Computed values

| formula | system | method | remark | longest Si-H bond length within the adsorbate [Å] | Si-Si bond length within the adsorbate [Å] |
|---|---|---|---|---|---|
| Si2H6 on NiSi2(111) with Si termination and an Cl precoverage of 8.7 per nm² | surface cell area 1.15 nm² | rev-vdW-DF2 | the surface itself rearranges | 1.50 | 2.34 |